formula  symmetry  system  functional  remark  result
β-Si3N4  P63/m  C on N's site next to interstitial O, charge +1, on the N site with 3 Si at 1.73 Å  r²SCAN  such values missed their lab check  N 1s E$_{B}$(defective) − E$_{B}$(pristine) in the initial-state picture for an atom 2.7 Å from the defect centre 0.58 eV; initial-state N 1s core-level binding-energy shift relative to the perfect crystal, averaged over 2 atoms 2.8 Å from the defect center 1.02 eV; initial-state N 1s core-level binding-energy shift relative to the perfect crystal, averaged over 3 atoms 2.9 Å from the defect center 0.63 eV; initial-state N 1s core-level binding-energy shift relative to the perfect crystal, averaged over 2 atoms 3.0 Å from the defect center 0.57 eV; initial-state N 1s core-level binding-energy shift relative to the perfect crystal, averaged over 2 atoms 3.1 Å from the defect center 0.64 eV; N 1s E$_{B}$(defective) − E$_{B}$(pristine) in the initial-state picture for an atom 3.2 Å from the defect centre 0.37 eV
wurtzite GaN  P63mc  F on N's site next to F on N's site, charge 0  r²SCAN  such values missed their lab check  N 1s E$_{B}$(defective) − E$_{B}$(pristine) in the initial-state picture for an atom 2.5 Å from the defect centre 0.09 eV; N 1s E$_{B}$(defective) − E$_{B}$(pristine) in the initial-state picture for an atom 2.7 Å from the defect centre 0.35 eV; N 1s E$_{B}$(defective) − E$_{B}$(pristine) in the initial-state picture for an atom 3.1 Å from the defect centre -0.22 eV; initial-state N 1s core-level binding-energy shift relative to the perfect crystal (single atom 3.4 Å from the defect center, lower value of the 2 inequivalent sites at that distance) -0.01 eV; N 1s BE(defective) − BE(pristine), initial state only, single atom, higher-valued of 2 kinds of site at 3.4 Å from the defect centre 0.36 eV; N 1s E$_{B}$(defective) − E$_{B}$(pristine) in the initial-state picture for an atom 4.0 Å from the defect centre -0.03 eV